formula & space group & case & functional & remark & result \\
\hline
Y5InAl2 & Fmmm & neutral Y-on-In antisite, 32-atom cell & DFT-r2SCAN & - & electronic density of states near the Fermi level (within about 0.4 eV) 1.076 states/eV per atom \\
Sr$_{2}$SbSnAs & P$\bar{1}$, triclinic & - & DFT-r2SCAN & - & lattice parameter a 4.509 Å; lattice parameter b 7.120 Å; lattice parameter c 11.30 Å \\
Mn$_{3}$IrSi & P2$_{1}$3, cubic & (1 1 0) face, 8.8 Å thin film & DFT-HSE06 & doubtful & electron work function 4.64 eV \\
2H-TaS$_{2}$ & - & - & optB86b-vdW & doubtful: the cell's symmetry or starting geometry may have kept it from a lower structure & electronic density of states near the Fermi level (within about 0.4 eV) 0.638 states/eV per atom \\
Ag$_{2}$Cu$_{3}$F$_{8}$ & C2/m, monoclinic & (1 1 0) face, 15.3 Å thin film & PBEsol+U & doubtful: it includes the strain energy of another functional's geometry & surface energy per unit area -0.15 J m-2 \\
ullmannite-type IrBiSe & - & Sn$_{\mathrm{Bi}}$, sublattice concentration 1/8 & DFT-HSE06 & - & calculated widest band gap in the vicinity of the Fermi level 1.070 eV; calculated energy of the lowest unoccupied state relative to the highest occupied state 0.000 eV \\
TaAsTe & Immm, orthorhombic & (1 0 0) face, 3.6 Å thin film & MGGAC & - & electronic density of states near the Fermi level (within about 0.2 eV) 0.697 states/eV per atom \\
MAX-phase V$_{2}$GaC & - & Al$_{\mathrm{Ga}}$, sublattice concentration 1/8 & HISS & - & electronic density of states near the Fermi level (within about 0.4 eV) 0.424 states/eV per atom \\